Simulation summary

Crystal & Space group & System & Method & Remark & Result \\
\hline
CsUAuSe$_3$ & #63 & - & TM & - & density of states N(E) averaged over approximately E$_F$ ± 0.4 eV 0.587 states/eV per atom; near-E$_F$ spin polarization 99.88 %; max. atomic spin moment m$_s$ 2.092 μ_B \\
Zr$_5$Al$_3$ & #140 & -2.25% [001] uniaxial strain & BEEF-vdW & doubtful: the average over energy may be far from the value at the Fermi level itself, and can even change the other way & density of states N(E) averaged over approximately E$_F$ ± 0.4 eV 1.116 states/eV per atom \\